compound; system; functional; ∠(Si–O–Si) [degrees]
c-Si; Se_Si-O_i complex, charge 0, Cs symmetry, atom: the defect's O, with 2 Si as neighbours; r2SCAN; 153